First-principles data

Q: What does PET-OMat-S (machine-learned potential) give for Mg2CdHgZn2Te6 (P2)?
A: The volume is 29.8 Å³/atom.

Task: estimate the rMS-RPBEl result for Au2SnSb (R-3m) ((11-20) plane strained biaxially by -0.75%).
Answer: volume 22.7 Å³/atom